Calculated properties

| crystal | symmetry | case | functional | remark | result |
|---|---|---|---|---|---|
| cubic RuAl | No. 221 | [011]-oriented step edge on the aluminum-terminated (100) face, unreconstructed, one layer high, from the vicinal (3 -1 1) surface with terraces 6.3 Å wide, third lowest-energy edge termination in PBEsol at midway chemical potentials, whose least coordinated atom is Al with 7 neighbours, with 1 fewer Al atom per period than the crystal and its terraces would have | r2SCAN+rVV10 on rescaled PBEsol geometries | run without spin, though a magnetic state lies lower; such dipoles came out smaller than the few measured ones | step dipole per period along the edge (positive values lower the work function) -0.853 D |
| a-SiO2 (4.1 OH/nm²) | - | diethylzinc adsorbed on a full inhibitor layer of (dimethylamino)trimethylsilane (bound by SiMe3(NMe2) + H* → SiC3H9* + C2H7N; 2.8 per nm²), cell footprint 1.45 nm², gas pressure set to 10 Pa | transition-state theory on optB88-vdW//r2SCAN+rVV10 | not checked against measurements; one patch of a glass that a learned potential made; the slab has a lower form; with estimated vibrations | log10 θ_eq of the intact molecule at 250 °C, neglecting reactions -7.0 |
| ScF3(100) at its fivefold site | - | ligand transfer F* + AlCl(CH3)2 → CH3* + AlFCl(CH3), which hands CH3 to a top Sc atom (originally bonded to 5 F), 1.62 nm² cell | rev-vdW-DF2//r2SCAN+rVV10 | not checked against measurements | reactant adsorption energy before reaction (negative means binding) -1.93 eV; E(adsorbed products) − E(separated reactants) -1.29 eV; net reaction energy including product desorption, relative to the separated reactants, for the lowest-energy surface form found 1.01 eV |
| isolated neutral Li–Cl atom pair | - | lowest-energy state found, classical scattering from the repulsive branch, as a function of c.m. collision energy | scalar-relativistic ωB97M-V | not checked against measurements | MTCS at 100 eV 1.49 Å²; MTCS at 300 eV 0.693 Å²; MTCS at 1000 eV 0.260 Å²; MTCS at 3000 eV 0.0815 Å² |